At the HSE06 level, Rh on In's site in ZnInGaO4 (space group R3m) (ordered model, neutral) shows an on-site force constant of Rh (softest direction) of 28.3 eV/Å², an on-site force constant of Rh (intermediate direction) of 31.8 eV/Å² and an on-site force constant of Rh (stiffest direction) of 31.8 eV/Å².